r2SCAN gives trilithium niobate [P-43m] an E_f of -2.6 eV atom⁻¹.
r2SCAN gives Pb4Cd3Mg2 [Cmme] an E_f of 0.0 eV atom⁻¹.
r2SCAN predicts that V2AgRbSe4 [R-3m] has an E_f of -0.8 eV atom⁻¹.
r2SCAN+rVV10 predicts that Nb4CuC2S4 [P3m1] has an E_f of -1.0 eV atom⁻¹.